NiAu2Ga2 [P21/m] / r²SCAN / reflectance (450 nm): 60 % / reflectance (550 nm): 61 % / reflectance (633 nm): 64 % / reflectance (650 nm): 64 %
Hf₄Ga₃ [No. 191] / r²SCAN / reflectance (450 nm): 55 % / reflectance (550 nm): 54 % / reflectance (633 nm): 54 % / reflectance (650 nm): 54 %
IrBi₂ [No. 14] / r²SCAN+rVV10 / reflectance (450 nm): 55 % / reflectance (550 nm): 53 % / reflectance (633 nm): 51 % / reflectance (650 nm): 51 %
CaNi2In2 [C2/m] / r²SCAN / reflectance (450 nm): 49 % / reflectance (550 nm): 57 % / reflectance (633 nm): 63 % / reflectance (650 nm): 64 %
TiCuGa [No. 187] / r²SCAN / reflectance (450 nm): 45 % / reflectance (550 nm): 47 % / reflectance (633 nm): 50 % / reflectance (650 nm): 51 %
MgPd₂Zn₂Ga₂ [No. 166] / r²SCAN / reflectance (450 nm): 59 % / reflectance (550 nm): 64 % / reflectance (633 nm): 64 % / reflectance (650 nm): 65 %
Pd₄AgZn₅ [No. 123] / r²SCAN / reflectance (450 nm): 46 % / reflectance (550 nm): 60 % / reflectance (633 nm): 71 % / reflectance (650 nm): 73 %
TaVRu [No. 129] / r²SCAN / reflectance (450 nm): 58 % / reflectance (550 nm): 59 % / reflectance (633 nm): 58 % / reflectance (650 nm): 58 %
FeNiRhZn [F-43m] / r²SCAN / reflectance (450 nm): 67 % / reflectance (550 nm): 60 % / reflectance (633 nm): 53 % / reflectance (650 nm): 53 %
MgNbAu2 [P4/mmm] / r²SCAN / reflectance (450 nm): 48 % / reflectance (550 nm): 54 % / reflectance (633 nm): 59 % / reflectance (650 nm): 58 %
Ti₄CuZnC₂ [No. 187] / r²SCAN / reflectance (450 nm): 44 % / reflectance (550 nm): 40 % / reflectance (633 nm): 39 % / reflectance (650 nm): 41 %
HfZrAu₂Ge₄ [No. 99] / r²SCAN / reflectance (450 nm): 58 % / reflectance (550 nm): 57 % / reflectance (633 nm): 60 % / reflectance (650 nm): 61 %
La2PdPt3As4 [P-4m2] / r²SCAN / reflectance (450 nm): 46 % / reflectance (550 nm): 44 % / reflectance (633 nm): 43 % / reflectance (650 nm): 43 %
Y4GaI5 [C2/m] / r²SCAN+rVV10 / reflectance (450 nm): 21 % / reflectance (550 nm): 22 % / reflectance (633 nm): 27 % / reflectance (650 nm): 28 %
BaCu₄Zn₉ [No. 140] / r²SCAN / reflectance (450 nm): 60 % / reflectance (550 nm): 62 % / reflectance (633 nm): 61 % / reflectance (650 nm): 62 %
RhIrPt₂ [No. 25] / r²SCAN / reflectance (450 nm): 76 % / reflectance (550 nm): 78 % / reflectance (633 nm): 80 % / reflectance (650 nm): 80 %